Relaxed structures from a DFT study of vanadium (V, which isn't a vacancy) on Ge's site in Ge4Se3S (P-1)

They can include metastable forms and reference structures, such as a clean host or a free molecule. Learned potentials proposed many of the starting structures, and made any amorphous part.

A periodic cell (Ge31S8Se24V, charge +1, atomic moments summing to 1.8 μB), relaxed in r2SCAN+rVV10:
64
Lattice="-11.7588 0.0165 -0.0215 3.5389 -2.9523 -10.8487 -3.7098 -11.5476 0.0072" pbc="T T T"
Ge -11.775 -13.407 -9.458
Ge -5.865 -13.407 -9.488
Ge -3.5 -10.519 -9.483
Ge -1.076 -7.703 -9.47
Ge -6.945 -7.625 -9.548
Ge -9.334 -10.586 -9.413
Ge -4.479 -4.769 -9.408
Ge 1.387 -4.825 -9.393
Se -8.36 -13.791 -9.154
Se -6.003 -10.885 -9.209
Se -9.45 -8.042 -9.234
Se -3.588 -8.003 -9.202
Se -1.12 -5.175 -9.163
Se -7.013 -5.085 -9.234
Se -2.473 -13.827 -9.069
Se -0.106 -10.928 -9.057
S -3.095 -10.854 -7.078
S -9.92 -5.208 -7.061
S -8.876 -10.877 -7.044
Se -6.542 -7.952 -7.029
S -4.037 -5.11 -7.038
Se -1.674 -2.215 -6.959
Se -0.658 -8.087 -6.938
Se -7.589 -2.258 -6.914
Ge -2.944 -13.206 -6.652
Ge -6.493 -10.487 -6.696
Ge -9.859 -7.63 -6.718
Ge -4.02 -7.524 -6.693
Ge -7.542 -4.851 -6.715
Ge -1.638 -4.778 -6.669
Ge -8.764 -13.274 -6.62
Ge -0.754 -10.578 -6.625
V -8.762 -1.376 -4.723
Ge -10.208 -9.724 -4.161
Ge -11.309 -4.001 -4.193
Ge -4.467 -9.666 -4.053
Ge -7.913 -6.913 -4.131
Ge -2.09 -6.883 -4.093
Ge -5.447 -3.936 -4.114
Ge -3.187 -1.115 -4.081
Se -10.117 -12.267 -3.974
S -8.905 -3.663 -3.973
Se -4.396 -12.223 -3.847
S -7.838 -9.322 -3.78
S -2.066 -9.279 -3.814
Se -11.309 -6.515 -3.848
Se -5.393 -6.48 -3.806
S -3.077 -3.543 -3.749
Se -9.39 -0.724 -2.283
Se -10.774 -9.372 -1.674
Se -11.816 -3.589 -1.694
Ge -13.268 -9.836 -1.556
Se -8.385 -6.418 -1.636
Se -2.491 -6.443 -1.589
Ge -8.526 -3.86 -1.591
Se -6.002 -3.55 -1.632
Se -3.597 -0.659 -1.582
Se -4.918 -9.343 -1.544
Ge -6.134 -1.023 -1.459
Ge -7.45 -9.675 -1.396
Ge -2.587 -3.898 -1.389
Ge -0.018 -1.084 -1.443
Ge -10.879 -6.832 -1.349
Ge -4.999 -6.804 -1.303

A periodic cell (Ge31S8Se24V, charge -1, atomic moments summing to 1.9 μB), relaxed in r2SCAN+rVV10 with forces of up to 0.12 eV/Å left:
64
Lattice="-11.7588 0.0165 -0.0215 3.5389 -2.9523 -10.8487 -3.7098 -11.5476 0.0072" pbc="T T T"
Ge -11.741 -13.433 -9.455
Ge -6.96 -7.673 -9.529
Ge -5.83 -13.465 -9.45
Ge -9.372 -10.599 -9.373
Ge -3.483 -10.518 -9.442
Ge -1.044 -7.664 -9.419
Ge -4.498 -4.808 -9.415
Ge 1.368 -4.749 -9.346
Se -8.365 -13.815 -9.241
Se -5.992 -10.912 -9.232
Se -9.462 -8.055 -9.206
Se -3.58 -7.985 -9.219
Se -7.025 -5.142 -9.227
Se -1.144 -5.116 -9.176
Se -2.441 -13.763 -8.977
Se -0.122 -10.974 -8.953
S -8.838 -10.947 -7.038
S -3.169 -10.798 -7.027
Se -6.529 -8.007 -7.028
S -9.928 -5.171 -7.031
S -4.073 -5.135 -7.048
Se -7.484 -2.327 -6.958
Se -1.756 -2.195 -6.962
Se -0.667 -8.023 -6.936
Ge -6.458 -10.546 -6.73
Ge -9.939 -7.597 -6.691
Ge -4.01 -7.549 -6.717
Ge -7.525 -4.87 -6.691
Ge -1.677 -4.712 -6.679
Ge -4.921 -1.826 -6.713
Ge -2.773 -13.1 -6.516
Ge -0.853 -10.756 -6.504
V -8.717 -1.364 -4.839
Ge -11.257 -3.983 -4.266
Ge -10.211 -9.766 -4.203
Ge -6.906 -12.632 -4.085
Ge -4.483 -9.647 -4.061
Ge -7.928 -6.908 -4.142
Ge -2.083 -6.878 -4.137
Ge -5.474 -3.911 -4.104
S -8.894 -3.676 -3.978
Se -10.083 -12.274 -3.938
Se -11.313 -6.521 -3.871
Se -4.398 -12.19 -3.847
S -7.837 -9.317 -3.792
S -2.082 -9.269 -3.816
Se -5.411 -6.461 -3.811
S -3.1 -3.517 -3.763
Se -9.404 -0.714 -2.279
Se -10.775 -9.383 -1.708
Se -11.816 -3.571 -1.748
Ge -13.276 -9.852 -1.559
Se -8.402 -6.436 -1.646
Se -2.507 -6.407 -1.617
Ge -8.548 -3.861 -1.587
Se -6.006 -3.546 -1.639
Se -3.603 -0.639 -1.594
Se -4.918 -9.313 -1.549
Ge -0.011 -1.061 -1.451
Ge -7.456 -9.656 -1.415
Ge -10.898 -6.853 -1.377
Ge -2.577 -3.864 -1.411
Ge -6.153 -1.004 -1.425
Ge -5.007 -6.774 -1.308

A periodic cell (Ge31S8Se24V, atomic moments summing to 2.5 μB), relaxed in r2SCAN+rVV10 with forces of up to 0.12 eV/Å left:
64
Lattice="-11.7588 0.0165 -0.0215 3.5389 -2.9523 -10.8487 -3.7098 -11.5476 0.0072" pbc="T T T"
Ge -11.75 -13.432 -9.469
Ge -5.845 -13.432 -9.475
Ge -3.504 -10.516 -9.498
Ge -1.068 -7.721 -9.46
Ge -6.953 -7.638 -9.542
Ge -9.338 -10.594 -9.4
Ge -4.473 -4.783 -9.388
Ge 1.398 -4.829 -9.374
Se -6.003 -10.905 -9.21
Se -9.461 -8.048 -9.221
Se -3.59 -7.995 -9.208
Se -7.004 -5.111 -9.198
Se -8.338 -13.801 -9.142
Se -2.459 -13.83 -9.065
Se -1.112 -5.194 -9.145
Se -0.105 -10.952 -9.036
S -3.118 -10.858 -7.095
S -8.869 -10.888 -7.035
Se -6.53 -7.965 -7.03
S -9.931 -5.21 -7.038
S -4.033 -5.133 -7.022
Se -7.56 -2.271 -6.95
Se -1.673 -2.218 -6.95
Se -0.653 -8.084 -6.925
Ge -6.483 -10.498 -6.698
Ge -9.862 -7.635 -6.699
Ge -4.008 -7.548 -6.69
Ge -7.551 -4.842 -6.662
Ge -1.637 -4.776 -6.653
Ge -8.749 -13.29 -6.603
Ge -2.938 -13.209 -6.637
Ge -0.789 -10.587 -6.611
V -8.776 -1.341 -4.804
Ge -10.212 -9.743 -4.175
Ge -11.279 -3.993 -4.211
Ge -6.905 -12.637 -4.081
Ge -4.456 -9.664 -4.054
Ge -7.923 -6.921 -4.144
Ge -2.084 -6.864 -4.105
Ge -5.451 -3.92 -4.101
Se -10.122 -12.27 -3.961
S -8.904 -3.651 -3.964
Se -11.304 -6.521 -3.855
Se -4.407 -12.215 -3.843
S -7.838 -9.332 -3.8
S -2.059 -9.258 -3.802
Se -5.41 -6.478 -3.824
S -3.074 -3.515 -3.77
Se -9.405 -0.708 -2.272
Se -10.777 -9.385 -1.696
Se -8.384 -6.419 -1.661
Se -11.811 -3.562 -1.72
Se -4.93 -9.319 -1.561
Se -2.494 -6.425 -1.6
Ge -8.545 -3.842 -1.567
Se -6.004 -3.545 -1.641
Se -3.612 -0.64 -1.601
Ge -13.285 -9.847 -1.539
Ge -7.463 -9.656 -1.417
Ge -10.875 -6.847 -1.364
Ge -2.579 -3.877 -1.418
Ge -6.157 -1.007 -1.442
Ge -0.015 -1.05 -1.44
Ge -5.004 -6.781 -1.325

A periodic cell (Ge31S8Se24V, charge +2, atomic moments summing to 1.1 μB), relaxed in r2SCAN+rVV10 with forces of up to 0.14 eV/Å left:
64
Lattice="-11.7588 0.0165 -0.0215 3.5389 -2.9523 -10.8487 -3.7098 -11.5476 0.0072" pbc="T T T"
Ge -5.876 -13.395 -9.494
Ge -3.509 -10.511 -9.498
Ge -1.074 -7.702 -9.482
Ge -6.94 -7.623 -9.534
Ge -11.762 -13.407 -9.426
Ge -9.33 -10.58 -9.394
Ge -4.485 -4.758 -9.405
Ge 1.39 -4.824 -9.392
Se -7.022 -5.082 -9.252
Se -6.011 -10.868 -9.199
Se -9.441 -8.035 -9.225
Se -3.589 -7.991 -9.21
Se -1.127 -5.171 -9.187
Se -8.365 -13.78 -9.138
Se -2.462 -13.826 -9.082
Se -0.098 -10.931 -9.065
S -3.094 -10.851 -7.092
S -9.92 -5.197 -7.065
S -8.883 -10.869 -7.022
Se -6.558 -7.938 -7.009
S -4.037 -5.109 -7.034
Se -1.661 -2.219 -6.967
Se -0.668 -8.074 -6.947
Se -7.579 -2.241 -6.895
Ge -2.936 -13.196 -6.666
Ge -6.505 -10.483 -6.689
Ge -9.87 -7.62 -6.714
Ge -4.027 -7.519 -6.707
Ge -7.537 -4.85 -6.739
Ge -1.628 -4.78 -6.7
Ge -8.759 -13.265 -6.586
Ge -0.759 -10.573 -6.633
V -8.771 -1.418 -4.703
Ge 0.392 -4.01 -4.157
Ge -10.217 -9.717 -4.139
Ge -4.448 -9.677 -4.069
Ge -7.911 -6.928 -4.116
Ge -2.101 -6.888 -4.092
Ge -5.42 -3.95 -4.142
Ge -3.164 -1.129 -4.098
Se -10.13 -12.266 -3.956
S -8.934 -3.658 -3.966
Se -4.374 -12.236 -3.869
S -7.841 -9.335 -3.791
S -2.053 -9.286 -3.821
Se -11.322 -6.506 -3.833
Se -5.387 -6.491 -3.825
S -3.056 -3.554 -3.772
Se -9.389 -0.72 -2.25
Se -10.766 -9.374 -1.651
Se -11.827 -3.583 -1.675
Se -5.995 -3.567 -1.652
Ge -13.265 -9.829 -1.552
Se -4.906 -9.358 -1.556
Se -8.386 -6.418 -1.624
Se -2.509 -6.446 -1.582
Ge -8.501 -3.872 -1.581
Se -3.589 -0.669 -1.605
Ge -0.026 -1.074 -1.454
Ge -7.437 -9.682 -1.404
Ge -2.592 -3.897 -1.401
Ge -6.129 -1.035 -1.438
Ge -10.886 -6.838 -1.335
Ge -5.007 -6.819 -1.311

A periodic cell (Ge31S8Se24V, charge +1, atomic moments summing to 1.8 μB), relaxed in r2SCAN+rVV10 with forces of up to 0.12 eV/Å left:
64
Lattice="-11.7588 0.0165 -0.0215 3.5389 -2.9523 -10.8487 -3.7098 -11.5476 0.0072" pbc="T T T"
Ge -5.859 -13.415 -9.506
Ge -3.501 -10.507 -9.543
Ge -1.07 -7.722 -9.485
Ge -6.951 -7.617 -9.549
Ge -11.739 -13.434 -9.44
Ge -9.319 -10.584 -9.414
Ge -4.479 -4.768 -9.405
Ge 1.407 -4.835 -9.394
Se -8.349 -13.79 -9.155
Se -5.994 -10.889 -9.235
Se -9.456 -8.037 -9.234
Se -3.591 -7.993 -9.241
Se -1.107 -5.192 -9.192
Se -7.007 -5.088 -9.194
Se -2.449 -13.83 -9.09
Se -0.088 -10.952 -9.05
S -8.858 -10.872 -7.051
S -3.105 -10.854 -7.129
S -9.942 -5.201 -7.058
Se -6.519 -7.954 -7.041
S -4.02 -5.125 -7.047
Se -1.642 -2.217 -6.982
Se -0.653 -8.075 -6.947
Se -7.581 -2.241 -6.905
Ge -2.917 -13.19 -6.68
Ge -6.471 -10.487 -6.722
Ge -9.862 -7.627 -6.72
Ge -3.997 -7.544 -6.723
Ge -7.57 -4.831 -6.668
Ge -1.618 -4.784 -6.704
Ge -8.748 -13.268 -6.613
Ge -0.781 -10.571 -6.641
V -8.768 -1.328 -4.704
Ge -10.199 -9.671 -4.176
Ge -7.902 -6.908 -4.164
Ge 0.416 -3.994 -4.169
Ge -4.419 -9.681 -4.081
Ge -2.076 -6.868 -4.114
Ge -5.408 -3.941 -4.15
Ge -3.128 -1.13 -4.138
Se -10.116 -12.231 -4.014
S -8.93 -3.618 -3.989
Se -4.341 -12.245 -3.863
Se -11.299 -6.497 -3.859
S -7.824 -9.315 -3.815
S -2.029 -9.271 -3.821
Se -5.388 -6.488 -3.837
S -3.037 -3.544 -3.773
Se -9.344 -0.715 -2.261
Se -10.755 -9.357 -1.686
Se -8.367 -6.387 -1.675
Se -11.801 -3.574 -1.683
Se -5.998 -3.529 -1.684
Ge -13.246 -9.822 -1.55
Se -4.9 -9.338 -1.585
Se -2.479 -6.45 -1.6
Ge -8.529 -3.824 -1.595
Se -3.57 -0.653 -1.644
Ge -6.109 -1.007 -1.493
Ge -7.428 -9.671 -1.437
Ge -10.857 -6.814 -1.36
Ge -2.58 -3.905 -1.407
Ge 0.012 -1.075 -1.438
Ge -4.987 -6.8 -1.337

A periodic cell (Ge31S8Se24V, charge +1, atomic moments summing to 1.8 μB), relaxed in r2SCAN+rVV10 with forces of up to 0.10 eV/Å left:
64
Lattice="-11.7588 0.0165 -0.0215 3.5389 -2.9523 -10.8487 -3.7098 -11.5476 0.0072" pbc="T T T"
Ge -5.908 -13.414 -9.488
Ge -3.539 -10.52 -9.541
Ge -1.097 -7.71 -9.508
Ge -6.97 -7.61 -9.516
Ge -11.743 -13.425 -9.382
Ge -9.34 -10.577 -9.385
Ge -4.515 -4.755 -9.382
Ge 1.379 -4.845 -9.388
Se -6.034 -10.894 -9.208
Se -9.473 -8.03 -9.2
Se -3.611 -8.005 -9.234
Se -1.138 -5.179 -9.204
Se -7.04 -5.078 -9.156
Se -8.378 -13.788 -9.069
Se -2.459 -13.838 -9.096
Se -0.113 -10.934 -9.071
S -3.108 -10.861 -7.127
S -8.89 -10.852 -7.011
Se -0.701 -8.064 -6.965
Se -6.554 -7.966 -7.01
S -9.981 -5.191 -7.049
S -4.028 -5.147 -7.029
Se -1.641 -2.234 -6.957
Se -7.644 -2.23 -6.837
Ge -2.924 -13.195 -6.704
Ge -0.773 -10.555 -6.65
Ge -6.498 -10.49 -6.687
Ge -9.913 -7.615 -6.695
Ge -4.026 -7.559 -6.71
Ge -1.626 -4.81 -6.701
Ge -7.615 -4.815 -6.626
Ge -8.82 -13.228 -6.494
V -8.935 -1.322 -4.638
Ge -5.441 -3.987 -4.154
Ge -3.059 -1.22 -4.199
Ge -10.264 -9.704 -4.146
Ge -4.393 -9.733 -4.092
Ge -7.936 -6.927 -4.144
Ge -2.088 -6.915 -4.097
Ge 0.368 -4.019 -4.114
Se -10.202 -12.255 -3.995
Se -4.222 -12.301 -3.87
S -9.012 -3.637 -3.922
S -7.88 -9.336 -3.82
S -2.028 -9.323 -3.788
Se -11.33 -6.522 -3.824
Se -5.409 -6.521 -3.83
S -3.052 -3.614 -3.783
Se -9.348 -0.737 -2.099
Se -8.401 -6.437 -1.652
Se -6.013 -3.578 -1.689
Se -3.536 -0.7 -1.706
Se -10.773 -9.376 -1.641
Se -4.908 -9.395 -1.597
Se -2.512 -6.479 -1.591
Se -11.849 -3.606 -1.628
Ge -13.26 -9.825 -1.489
Ge -7.433 -9.728 -1.458
Ge -8.554 -3.878 -1.532
Ge -6.075 -1.06 -1.479
Ge -2.626 -3.925 -1.395
Ge -0.016 -1.105 -1.382
Ge -5.015 -6.858 -1.327
Ge -10.887 -6.841 -1.325

A periodic cell (Ge71S18Se54V, charge +1, atomic moments summing to 1.8 μB), relaxed in r2SCAN+rVV10:
144
Lattice="7.2487 8.5952 -10.8559 7.1351 8.7137 10.8612 10.3895 -8.62 10.8881" pbc="T T T"
S 5.509 6.34 -7.076
Se 7.894 9.25 -6.956
Ge 7.889 6.658 -6.699
Ge 10.029 7.584 -4.159
Ge 7.537 4.617 -4.122
Se 9.061 10.822 -4.005
Se 10.062 5.037 -3.857
S 12.404 7.975 -3.808
Se 10.578 2.158 -1.653
Se 9.452 7.97 -1.696
Se 11.851 10.862 -1.669
Se 4.696 2.17 -1.649
Se 7.095 5.112 -1.645
Se 12.981 5.074 -1.642
Ge 6.921 7.68 -1.612
Ge 2.168 1.849 -1.451
Ge 9.323 10.504 -1.503
Ge 11.74 13.397 -1.47
Ge 8.049 1.836 -1.428
Ge 13.92 1.833 -1.439
Ge 4.601 4.712 -1.384
Ge 10.475 4.693 -1.361
Ge 12.849 7.617 -1.441
Ge 6.051 1.049 1.34
Ge 14.315 3.938 1.348
Ge 10.846 6.82 1.323
Ge 15.65 12.592 1.33
Ge 11.981 1.038 1.369
Ge 17.799 1.036 1.42
Ge 8.477 3.908 1.397
Ge 16.737 6.757 1.369
Ge 13.286 9.681 1.399
Se 9.483 0.653 1.645
Se 5.953 3.585 1.632
Se 11.81 3.574 1.635
Se 8.344 6.447 1.596
Se 14.215 6.465 1.61
Se 10.76 9.353 1.615
Se 13.142 12.219 1.601
Se 3.553 0.67 1.659
Se 16.666 9.292 1.663
Se 15.568 15.125 1.662
Se 15.328 0.667 1.765
Se 17.709 3.539 1.792
S 14.696 3.619 3.75
S 7.838 9.325 3.734
S 10.039 -2.254 3.792
S 4.157 -2.245 3.787
Se 6.495 0.703 3.837
S 8.915 3.545 3.772
S 3.074 3.565 3.787
Se 5.382 6.504 3.791
Se 11.25 6.488 3.824
S 13.721 9.324 3.774
Se 10.165 12.245 3.792
Se 16.069 12.228 3.824
Se 12.405 0.698 3.899
Se 17.144 6.403 3.899
Ge 6.538 -1.857 4.117
Ge 12.421 -1.894 4.143
Ge 9.004 1.127 4.121
Ge 11.288 3.94 4.126
Ge 5.454 3.961 4.119
Ge 7.901 6.907 4.082
Ge 13.771 6.904 4.107
Ge 10.213 9.699 4.099
Ge 16.101 9.686 4.136
Ge 12.687 12.626 4.095
Ge 3.193 1.153 4.172
Ge 14.855 1.252 4.199
Ge 17.03 3.894 4.219
V 17.116 1.559 6.111
Ge 6.187 -3.979 6.723
Ge 12.056 -4.002 6.744
Ge 14.571 -1.075 6.653
Ge 8.663 -1.016 6.719
Ge 5.097 1.806 6.711
Ge 10.932 1.802 6.714
Ge 19.375 4.745 6.672
Ge 7.564 4.769 6.722
Ge 13.384 4.812 6.728
Ge 9.884 7.573 6.737
Ge 15.732 7.634 6.745
Ge 12.364 10.531 6.724
Ge 18.254 10.524 6.721
S 16.948 -0.74 6.901
Se 8.708 -3.57 6.998
Se 14.577 -3.617 7.003
S 11.037 -0.631 7.04
Se 7.606 2.222 7.032
Se 13.418 2.247 6.961
S 15.77 5.22 6.993
S 21.741 5.154 7.049
Se 12.412 7.979 7.008
Se 18.28 7.979 7.001
S 9.948 5.147 7.058
S 14.744 10.905 7.064
S 20.639 10.907 7.055
Se 16.437 2.206 8.601
Se 14.038 -0.684 9.135
Se 18.804 5.07 9.147
Se 9.208 -6.437 9.245
Se 11.619 -3.528 9.23
Se 8.13 -0.664 9.204
Se 10.536 2.247 9.209
Se 7.023 5.118 9.202
Se 12.904 5.115 9.219
Se 9.447 8.021 9.228
Se 15.327 8.011 9.246
Se 21.202 8.007 9.244
Ge 16.284 4.638 9.291
Ge 11.508 -0.979 9.4
Ge 14.057 1.855 9.387
Ge 10.382 4.783 9.426
Ge 9.111 -3.892 9.496
Ge 8.04 1.872 9.516
Ge 12.818 7.647 9.51
Ge 18.689 7.603 9.488
Ge 6.938 7.654 9.485
Ge 15.359 -1.792 12.176
Ge 17.799 1.059 12.249
Ge 14.291 3.973 12.185
Ge 20.151 3.971 12.177
Ge 12.991 -4.72 12.319
Ge 11.94 1.046 12.282
Ge 16.738 6.826 12.286
Ge 22.6 6.833 12.318
Ge 10.845 6.852 12.289
Se 17.641 3.597 12.434
Se 12.852 -2.18 12.484
Se 15.271 0.748 12.456
Se 11.781 3.589 12.467
Se 14.207 6.516 12.498
Se 20.075 6.508 12.508
S 12.376 0.691 14.65
Se 14.694 3.636 14.687
Ge 17.221 4.028 14.945
Ge 12.45 -1.735 14.986
Ge 14.761 1.083 14.962
Ge 11.349 4.04 14.954
Ge 14.407 -1.019 17.611
Ge 16.869 1.927 17.612
Se 16.93 -0.622 17.875
S 19.252 2.291 17.931

A periodic cell (Ge71S18Se54V, charge -1, atomic moments summing to 1.9 μB), relaxed in r2SCAN+rVV10:
144
Lattice="7.2487 8.5952 -10.8559 7.1351 8.7137 10.8612 10.3895 -8.62 10.8881" pbc="T T T"
S 5.544 6.335 -7.033
Se 7.98 9.185 -6.953
Ge 7.947 6.61 -6.69
Ge 7.547 4.624 -4.108
Ge 10.041 7.595 -4.124
S 6.587 7.864 -3.978
Se 9.098 10.811 -3.985
Se 4.193 4.997 -3.876
Se 10.079 5.037 -3.846
S 12.424 7.979 -3.795
Se 9.471 7.97 -1.676
Se 4.709 2.173 -1.634
Se 10.59 2.158 -1.632
Se 7.105 5.108 -1.635
Se 12.993 5.077 -1.614
Ge 6.925 7.689 -1.598
Se 11.876 10.865 -1.647
Ge 9.334 10.513 -1.477
Ge 11.756 13.398 -1.457
Ge 8.055 1.84 -1.419
Ge 13.926 1.828 -1.403
Ge 2.183 1.85 -1.43
Ge 4.61 4.719 -1.376
Ge 10.483 4.694 -1.352
Ge 12.861 7.624 -1.433
Ge 15.666 12.579 1.349
Ge 6.088 1.041 1.357
Ge 11.975 1.027 1.437
Ge 17.831 1.037 1.441
Ge 8.493 3.907 1.421
Ge 14.329 3.945 1.425
Ge 10.853 6.829 1.351
Ge 16.765 6.77 1.437
Ge 13.295 9.69 1.422
Se 9.452 0.668 1.626
Se 5.967 3.58 1.644
Se 11.819 3.584 1.649
Se 8.345 6.452 1.605
Se 14.225 6.477 1.626
Se 16.662 9.322 1.63
Se 10.762 9.368 1.622
Se 13.149 12.23 1.611
Se 3.579 0.673 1.661
Se 15.581 15.11 1.662
Se 15.374 0.709 1.882
Se 17.7 3.508 1.927
S 4.159 -2.236 3.796
S 10.011 -2.238 3.801
Se 6.516 0.699 3.844
S 3.105 3.543 3.825
S 8.934 3.546 3.788
S 14.642 3.679 3.836
Se 5.392 6.5 3.823
Se 11.258 6.499 3.848
S 7.844 9.332 3.759
S 13.741 9.327 3.791
Se 16.076 12.218 3.844
Se 10.173 12.258 3.819
Se 12.354 0.728 3.924
Se 17.127 6.46 3.928
Ge 6.546 -1.851 4.124
Ge 9.053 1.117 4.118
Ge 11.31 3.941 4.135
Ge 5.481 3.951 4.13
Ge 7.911 6.908 4.09
Ge 13.79 6.906 4.118
Ge 16.139 9.648 4.116
Ge 10.226 9.71 4.103
Ge 12.704 12.623 4.11
Ge 12.392 -1.803 4.177
Ge 3.253 1.114 4.175
Ge 19.628 6.882 4.163
Ge 15.04 1.37 4.334
Ge 16.965 3.702 4.369
V 17.155 1.549 6.035
Ge 14.614 -1.06 6.642
Ge 8.664 -1.012 6.737
Ge 5.104 1.816 6.732
Ge 10.938 1.806 6.717
Ge 19.385 4.714 6.668
Ge 7.574 4.767 6.741
Ge 15.747 7.631 6.75
Ge 12.375 10.535 6.741
Ge 18.26 10.525 6.747
Ge 6.196 -3.982 6.754
Ge 12.065 -3.992 6.772
Ge 13.38 4.818 6.752
Ge 9.898 7.573 6.754
Se 8.718 -3.57 7.027
Se 7.625 2.221 7.034
Se 13.421 2.256 6.977
S 15.767 5.223 7.023
Se 12.421 7.981 7.025
Se 18.298 7.979 7.025
S 11.04 -0.632 7.06
S 9.96 5.149 7.073
S 21.766 5.156 7.065
S 14.754 10.907 7.076
S 20.647 10.905 7.089
Se 16.468 2.202 8.596
Se 14.057 -0.676 9.141
Se 8.145 -0.665 9.221
Se 10.544 2.247 9.223
Se 7.045 5.119 9.223
Se 12.909 5.117 9.246
Se 18.814 5.062 9.156
Se 9.461 8.024 9.247
Se 9.221 -6.439 9.28
Se 11.631 -3.525 9.266
Ge 16.293 4.615 9.308
Se 15.336 8.014 9.255
Se 21.214 8.005 9.279
Ge 11.531 -0.968 9.418
Ge 14.097 1.867 9.387
Ge 10.386 4.781 9.442
Ge 9.123 -3.888 9.526
Ge 8.047 1.876 9.521
Ge 18.698 7.59 9.515
Ge 6.952 7.655 9.502
Ge 12.828 7.651 9.527
Ge 15.353 -1.804 12.209
Ge 14.299 3.972 12.206
Ge 20.171 4.003 12.21
Ge 11.939 1.062 12.287
Ge 17.815 1.063 12.273
Ge 16.729 6.842 12.296
Ge 10.858 6.851 12.298
Ge 12.968 -4.725 12.381
Ge 22.614 6.883 12.385
Se 12.845 -2.18 12.522
Se 15.28 0.745 12.47
Se 11.786 3.603 12.475
Se 17.656 3.608 12.452
Se 14.202 6.513 12.502
Se 20.088 6.54 12.552
S 12.373 0.723 14.656
Se 14.702 3.639 14.711
Ge 14.756 1.084 14.967
Ge 11.348 4.045 14.967
Ge 17.229 4.054 14.957
Ge 14.415 -1.023 17.635
Ge 16.879 1.933 17.645
Se 16.943 -0.619 17.895
S 19.262 2.294 17.952

A periodic cell (Ge71S18Se54V, atomic moments summing to 2.5 μB), relaxed in r2SCAN+rVV10:
144
Lattice="7.2487 8.5952 -10.8559 7.1351 8.7137 10.8612 10.3895 -8.62 10.8881" pbc="T T T"
S 5.504 6.346 -7.07
Se 7.9 9.242 -6.96
Ge 7.886 6.659 -6.682
Ge 7.536 4.62 -4.121
Ge 10.025 7.59 -4.147
Se 9.06 10.815 -3.999
Se 10.067 5.035 -3.867
S 12.408 7.973 -3.816
Se 9.463 7.964 -1.695
Se 11.867 10.858 -1.663
Se 4.7 2.166 -1.646
Se 10.578 2.159 -1.649
Se 7.099 5.106 -1.648
Se 12.981 5.075 -1.637
Ge 6.92 7.684 -1.604
Ge 12.846 7.619 -1.452
Ge 9.325 10.504 -1.492
Ge 11.748 13.391 -1.467
Ge 2.173 1.846 -1.448
Ge 8.046 1.839 -1.429
Ge 13.915 1.831 -1.441
Ge 4.605 4.712 -1.384
Ge 10.47 4.696 -1.374
Ge 6.046 1.054 1.34
Ge 14.302 3.948 1.344
Ge 10.834 6.829 1.322
Ge 15.643 12.593 1.334
Ge 11.975 1.046 1.374
Ge 17.8 1.034 1.426
Ge 8.468 3.917 1.397
Ge 16.733 6.759 1.377
Ge 13.274 9.687 1.402
Se 9.479 0.658 1.648
Se 5.944 3.592 1.629
Se 11.8 3.582 1.633
Se 8.328 6.458 1.587
Se 14.209 6.474 1.609
Se 10.744 9.363 1.607
Se 13.131 12.227 1.596
Se 3.55 0.675 1.667
Se 16.661 9.292 1.66
Se 15.561 15.123 1.673
Se 15.328 0.671 1.771
Se 17.707 3.536 1.805
S 14.688 3.627 3.745
S 7.829 9.333 3.746
S 4.15 -2.242 3.788
S 10.034 -2.244 3.797
Se 6.487 0.708 3.833
S 3.071 3.571 3.791
S 8.906 3.559 3.771
Se 5.374 6.51 3.798
Se 11.238 6.499 3.826
S 13.711 9.33 3.778
Se 16.061 12.226 3.828
Se 10.155 12.254 3.8
Se 12.403 0.709 3.904
Se 17.135 6.404 3.907
Ge 6.531 -1.851 4.119
Ge 12.42 -1.882 4.149
Ge 8.994 1.137 4.128
Ge 11.279 3.95 4.126
Ge 5.452 3.965 4.117
Ge 7.897 6.912 4.077
Ge 13.761 6.91 4.109
Ge 10.208 9.705 4.094
Ge 16.096 9.685 4.135
Ge 12.682 12.63 4.093
Ge 3.19 1.157 4.184
Ge 14.854 1.262 4.205
Ge 17.02 3.893 4.228
V 17.09 1.581 6.062
Ge 6.182 -3.98 6.729
Ge 14.589 -1.068 6.658
Ge 8.658 -1.013 6.719
Ge 5.094 1.808 6.718
Ge 10.93 1.807 6.718
Ge 19.374 4.724 6.679
Ge 7.564 4.767 6.726
Ge 13.379 4.813 6.74
Ge 9.888 7.569 6.74
Ge 12.366 10.531 6.728
Ge 18.246 10.524 6.728
Ge 12.059 -3.999 6.752
Ge 15.727 7.635 6.755
S 16.95 -0.74 6.904
Se 8.706 -3.571 6.997
Se 14.58 -3.618 7.002
S 11.033 -0.631 7.043
Se 7.613 2.219 7.016
Se 13.418 2.25 6.965
S 15.764 5.222 7.007
Se 12.415 7.976 7.006
Se 18.279 7.98 7.004
S 9.951 5.143 7.055
S 21.743 5.148 7.051
S 14.746 10.903 7.064
S 20.633 10.904 7.057
Se 16.446 2.209 8.622
Se 14.044 -0.679 9.139
Se 9.204 -6.438 9.248
Se 11.62 -3.527 9.237
Se 8.131 -0.667 9.205
Se 10.533 2.242 9.215
Se 7.034 5.115 9.208
Se 12.904 5.111 9.23
Se 18.806 5.067 9.153
Se 9.452 8.018 9.232
Se 21.2 8.004 9.25
Ge 16.28 4.63 9.302
Se 15.326 8.012 9.254
Ge 11.514 -0.973 9.396
Ge 14.069 1.868 9.386
Ge 10.379 4.778 9.425
Ge 9.109 -3.892 9.492
Ge 8.033 1.871 9.503
Ge 6.943 7.65 9.487
Ge 12.816 7.646 9.511
Ge 18.685 7.597 9.488
Ge 15.35 -1.787 12.181
Ge 14.285 3.979 12.188
Ge 20.147 3.979 12.183
Ge 12.986 -4.719 12.326
Ge 11.936 1.051 12.286
Ge 17.798 1.062 12.257
Ge 16.733 6.832 12.291
Ge 22.596 6.838 12.327
Ge 10.838 6.856 12.294
Se 17.635 3.603 12.435
Se 12.842 -2.177 12.488
Se 15.265 0.755 12.455
Se 11.773 3.594 12.467
Se 14.2 6.521 12.499
Se 20.069 6.519 12.516
S 12.37 0.694 14.655
Se 14.687 3.642 14.691
Ge 17.217 4.037 14.943
Ge 12.444 -1.737 14.991
Ge 14.756 1.087 14.958
Ge 11.343 4.041 14.956
Ge 14.406 -1.028 17.616
Ge 16.868 1.926 17.617
Se 16.931 -0.625 17.877
S 19.252 2.291 17.935
